Computed values

| Compound | Space group | System | Functional | Remark | Migration barrier at +1% strain under uniaxial stress along [110] in the most favourable orientation [eV] |
|---|---|---|---|---|---|
| C | No. 227 | Crᵢ migration, path: the lowest for long-range travel, charge 0 | DFT-r2SCAN | a rival form or path lies close; it may have changed its form; this method missed its lab check | 3.373 |